Simulation summary

crystal, case, theory, remark, "log10 of the rate coefficient in s⁻¹ for crossing the activation barrier from the adsorbed state, 25 °C", "log10 of the rate coefficient in s⁻¹ for crossing the activation barrier from the adsorbed state, 250 °C", "log10 of the rate coefficient in s⁻¹ for crossing the activation barrier from the adsorbed state, 600 °C"
β-Si3N4(0001) with 6.0 NH2 and 6.0 NH per nm², "etch step (*N)2(*NH)Si(NH2) + HCl(g) + H2O(g) → (*N)2(*NH)SiCl + H2O(g) + NH3(g) (HCl replacing NH2, with H2O as the proton's relay), 1.50 nm² cell", transition-state theory on ωB97M-V//r²SCAN+rVV10, r2SCAN+rVV10 missed its lab check on barriers; a higher saddle may lie on the way; the saddle covers only a later part of the step, -20.7, -5.9, 2.1